We ran PBEsol on HSE06 geometries on the Cd_Ga-Cd_Ga associate in wurtzite GaN [P6₃mc] (charge -1, spin 1/2, about Cs symmetry, nucleus: Ga with 4 N at 1.92 to 1.96 Å, 4.59 Å from the atom with the most spin, mean of 2 alike) (remark: the isotropic part lacks core polarization) and found that its isotropic ⁶⁹Ga hyperfine coupling a is -17.4 MHz and its axial ⁶⁹Ga hyperfine coupling b (A∥ = a + 2b) is 0.92 MHz. We ran DD-PBE0 on HSE06 geometries on the Si_As-Si_As associate in zinc blende AsGa (charge -1, spin 1/2, about C2v symmetry, nucleus: Ga with 1 Si at 2.41 Å and 3 As at 2.46 to 2.49 Å, 2.41 Å from the atom with the most spin, mean of 2 alike) (remark: probably depends on the cell's size; the isotropic part lacks core polarization) and found that its isotropic ⁶⁹Ga hyperfine coupling a is 46.7 MHz and its axial ⁶⁹Ga hyperfine coupling b (A∥ = a + 2b) is 12.5 MHz. When C on O's site next to Zn on Ga's site in β-Ga2O3 [C2/m] (charge 0, spin 1/2, on the Ga site with 4 O at a mean 1.84 Å and the O site with 3 Ga at a mean 1.87 Å, about C1 symmetry, nucleus: Ga with 3 O at 1.84 to 1.88 Å and 1 C at 1.99 Å, 1.99 Å from the atom with the most spin) is calculated with DFT-HSE06 (remark: the isotropic part lacks core polarization), the isotropic ⁶⁹Ga hyperfine coupling a is -16.0 MHz and the axial ⁶⁹Ga hyperfine coupling b (A∥ = a + 2b) is 11.8 MHz.